Within SevenNet-0 (machine-learned potential), Zr2CO (P6_3/mmc) is found to have a formation energy per atom of -1.71 eV/atom.

RuNiSi4 (R-3m) was studied in WC (remark: doubtful: it includes the strain energy of another functional's geometry), where its formation energy per atom equals -0.38 eV/atom.

GeSi2 (Imm2) was studied in GGA-PBEsol (remark: doubtful: it includes the strain energy of another functional's geometry), where its formation energy per atom equals 0.01 eV/atom.

Nb2VFe9 (P63mc) was studied in GGA-PBE, where its formation energy per atom equals -0.08 eV/atom.

Within r²SCAN, B5P3AsSb (R3m) is found to have a formation energy per atom of -0.14 eV/atom.

Within GGA-PBEsol, Be2RuPt (P4/mmm) is found to have a formation energy per atom of -0.49 eV/atom.

Sn6Ge3Si (R3m) was studied in PBE+SOC (remark: doubtful: it includes the strain energy of another functional's geometry), where its formation energy per atom equals 0.10 eV/atom.

Within MS2, LiVF3 (R-3) (remark: doubtful: it includes the strain energy of another functional's geometry) is found to have a formation energy per atom of -2.73 eV/atom.